DFT results

Pt$_2$AgB (space group P2$_1$/m), Zn-for-Ag substitution, site fraction 1/8 by PET-OMAD-S (machine-learned potential) -> energy of substitution -0.56 eV
ScRh$_2$NiB (space group P4/mmm), Mn-for-Rh substitution, site fraction 1/12 by HSE12 -> density of states within about 0.4 eV of the Fermi energy 0.129 states/eV per atom, spin polarization near the Fermi level -39.52 %, net spin magnetisation per cell 2.311 μB, largest single-site spin moment (m$_{max}$) 3.017 μB
Hf$_3$Zr$_2$C$_2$N$_3$ (space group Cm), neutral antisite N on the C sublattice (next to 6 Hf), 30-atom supercell by HSE -> density of states within about 0.4 eV of the Fermi energy 0.210 states/eV per atom
O1-NiO2 (space group P-3m1), Be substituting for O, 1 in 18 by HSE06+D3 -> calculated maximum bandgap in the neighbourhood of the Fermi energy 1.789 eV, calculated E$_{gap}$ (HOMO-LUMO) 1.789 eV, net spin magnetisation per cell 2 μB, largest single-site spin moment (m$_{max}$) 0.725 μB
ordered Mg$_{0.5}$Zn$_{0.5}$Se (space group P3m1), neutral Zn vacancy (site 3 of 3), 36-atom supercell, referenced to the pure elements by PBEsol+D3(BJ) (remark: doubtful: it includes the strain energy of another functional's geometry) -> E$_{form}$ 3.68 eV
Mg$_3$Pt$_7$ (space group C2/m), (100) face, film thickness 20.8 Å by HSE -> density of states within about 0.2 eV of the Fermi energy 0.480 states/eV per atom
FePtCu (space group Imm2), neutral Cu vacancy, 27-atom supercell, referenced to the pure elements by GGA-PBEsol -> E$_{form}$ 1.41 eV
NbMoNi$_2$Al$_4$ (space group P-4m2) by r²SCAN -> unit-cell edge length a 3.691 angstrom, cell length c 8.306 angstrom
Mo2C (space group P-31m), Ti substituting for Mo, 1 in 18 by GGA-PBEsol -> density of states within about 0.4 eV of the Fermi energy 0.606 states/eV per atom
Cd2SnO4 (space group Pbam), Zn substituting for Sn, 1 in 4 by r²SCAN -> unit-cell edge length a 5.574 angstrom, b 9.850 angstrom, cell length c 3.185 angstrom, mean dopant-site bond length (CN = 6) 2.064 angstrom, change in average atomic volume -1.534 %
HfRh$_4$Ga$_3$ (space group P4/mmm), Zn-for-Ga substitution (site 2 of 3), site fraction 1/12 by HSE -> energy of substitution 0.10 eV
Sr$_2$PbSnO$_6$ (space group P2$_1$/c) by MACE-MPA-0+D3(BJ) (machine-learned potential) -> E$_{form}$ -2.25 eV/atom
ordered K$_{0.5}$Na$_{0.5}$C (space group Pnma), (010) face, film thickness 13.6 Å by N12-SX -> calculated smallest valence-to-conduction band gap at the same k-point 4.419 eV
indium niobate (space group P2/c), Pd-for-In substitution, site fraction 1/4 by GGA-PBEsol -> net spin magnetisation per cell 1 μB, largest single-site spin moment (m$_{max}$) 0.521 μB
Be2AsN3 (space group Cmc21) by PET-OMat-S (machine-learned potential) -> G$_{Hill}$ 150.2 GPa, E$_{Hill}$ 354.9 GPa, Hill-averaged Poisson ratio 0.182, longitudinal sound speed in the polycrystalline material 9.543 km/s, polycrystalline transverse sound velocity 5.952 km/s, Θ$_D$ (elastic) 945.3 K
TiAl3-type TaPd$_3$, Cd-for-Pd substitution (site 2 of 2), site fraction 1/27 by r²SCAN -> unit-cell edge length a 3.891 angstrom, cell length c 8.086 angstrom, mean dopant-site bond length (CN = 12) 2.821 angstrom, change in average atomic volume 0.827 %